DFT results

| crystal | space group | functional | result |
|---|---|---|---|
| AuBrF | No. 74 | r²SCAN+rVV10 | formation energy -0.55 eV atom⁻¹ |
| LaZrPt | P4/nmm | r2SCAN | single-crystal elastic constant C11 136 GPa; single-crystal elastic constant C12 60.8 GPa; single-crystal elastic constant C13 71.5 GPa; single-crystal elastic constant C33 144 GPa; single-crystal elastic constant C44 15.1 GPa; single-crystal elastic constant C66 37.2 GPa |